formula; space group; functional; excess enthalpy over a mechanical mixture of Cm HfNbSe2Te2 and Cm HfNbS2Te2 [meV per atom]
Nb2Hf2SeS3Te4; P1, triclinic; rVV10; 4.907